SevenNet-l3i5 (machine-learned potential) gives the (100) surface of TlCuF₃ [I4/mcm] (film 8.9 angstroms in thickness) a surface energy of 0.16 J/m2.
MACE-MPA-0 (machine-learned potential) gives the (100) surface of TiVGe [Pnma] (6.6 Å film) a surface energy of 2.32 J/m2.